DFT results

HSE06 predicts that CrSeI [Pmmn] has a net moment of 1.00 μB per atom.
LDA predicts that the CoPtNiAl (11-20) surface [R3m] (8.1 Å thick film) has a net moment of 0.47 μB per atom.